First-principles data

Q: What does optB88-vdW//r²SCAN+rVV10 give for MoCl5 adsorbed on a full inhibitor layer of pinacolborane (bound by HBpin + H* → BC6H12O2* + H2; 2.8 per nm²) on amorphous SiO2 surface with an OH density of 4.1 nm⁻² (in-plane cell area 1.45 nm²) (remark: not checked against measurements; one patch of a glass that a learned potential made; the reference layer relaxed to a lower form; the slab has a lower form)?
A: The molecular E_ads, negative for exothermic adsorption is -0.86 eV.

Task: estimate the r²SCAN+rVV10 result for (diisopropylamino)silane adsorbed on bare Mo(110) (1.12 nm² cell).
Answer: molecular E_ads, negative for exothermic adsorption -3.29 eV

Q: What does HSE06-D3(BJ)//r²SCAN+rVV10 give for HfCl4 adsorbed on a full inhibitor layer of aniline (bound by aniline + OH* → C6H6N* + H2O; 4.5 per nm²), less one molecule per cell, on amorphous Al2O3 with 7.2 OH per nm² (1.11 nm² cell) (remark: not checked against measurements; one patch of a glass that a learned potential made; the slab has a lower form)?
A: The molecular E_ads, negative for exothermic adsorption is -1.72 eV.

Task: estimate the rev-vdW-DF2//r²SCAN+rVV10 result for MoCl5 adsorbed on a full inhibitor layer of acetylacetone (enol) (bound by Hacac → C5H7O2* + ½ H2; 2.5 per nm²) on clean Ru(0001) (in-plane cell area 1.57 nm²) (remark: not checked against measurements; it binds more strongly between the inhibitors; the adsorbed precursor is ionized, so this holds only at about one per cell).
Answer: molecular E_ads, negative for exothermic adsorption -1.52 eV

Q: What does r²SCAN+rVV10 give for tetrakis(dimethylamido)hafnium adsorbed on a full inhibitor layer of isopropanol (bound by iPrOH → C3H7O* + ½ H2; 4.0 per nm²), less one molecule per cell, on clean W(110) (in-plane cell area 1.48 nm²) (remark: not checked against measurements)?
A: The molecular E_ads, negative for exothermic adsorption is -0.72 eV.

Task: estimate the optB88-vdW//r²SCAN+rVV10 result for HfCl4 adsorbed on a full inhibitor layer of HCOOH (bound by HCOOH + OH* → CHO2* + H2O; 6.7 per nm²), less one molecule per cell, on amorphous HfO2 surface with an OH density of 6.7 nm⁻² (in-plane cell area 1.19 nm²) (remark: not checked against measurements; one patch of a glass that a learned potential made).
Answer: molecular E_ads, negative for exothermic adsorption -1.27 eV

Q: What does ωB97M-V//r²SCAN+rVV10 give for tricarbonyl(trimethylenemethane)ruthenium adsorbed on a full inhibitor layer of HCOOH (bound by HCOOH + NH2* → CHO2* + NH3; 4.3 per nm²), less one molecule per cell, on a-Si3N4 with 4.3 NH2/nm² and 4.3 NH/nm² (in-plane cell area 1.16 nm²) (remark: not checked against measurements; one patch of a glass that a learned potential made; the slab has a lower form)?
A: The molecular E_ads, negative for exothermic adsorption is -0.68 eV.

Q: What does RPBE//r²SCAN+rVV10 give for AlCl3 adsorbed on clean Cu(111) (in-plane cell area 0.88 nm²) (remark: not checked against measurements)?
A: The molecular E_ads, negative for exothermic adsorption is -0.18 eV.

Q: What does r²SCAN+rVV10 give for bis(cyclopentadienyl)ruthenium adsorbed on amorphous Ta2O5 surface with an OH density of 4.7 nm⁻² (in-plane cell area 1.27 nm²) (remark: not checked against measurements; one patch of a glass that a learned potential made; the slab has a lower form)?
A: The molecular E_ads, negative for exothermic adsorption is -1.15 eV.

Task: estimate the RPBE//r²SCAN+rVV10 result for CF3C2H4SH adsorbed on bare TiN(100) (1.16 nm² cell) (remark: not checked against measurements).
Answer: molecular E_ads, negative for exothermic adsorption 0.26 eV

Q: What does optB88-vdW//r²SCAN+rVV10 give for butanethiol adsorbed on amorphous TiO2 surface with an OH density of 4.1 nm⁻² (in-plane cell area 1.46 nm²) (remark: not checked against measurements; one patch of a glass that a learned potential made)?
A: The molecular E_ads, negative for exothermic adsorption is -1.23 eV.